Within LDA, Zr5Ti3Se8 (Cm) (remark: doubtful: it includes the strain energy of another functional's geometry) is found to have an alloy formation enthalpy from the Pnma parent compounds TiSe and ZrSe of 35.41 meV atom⁻¹.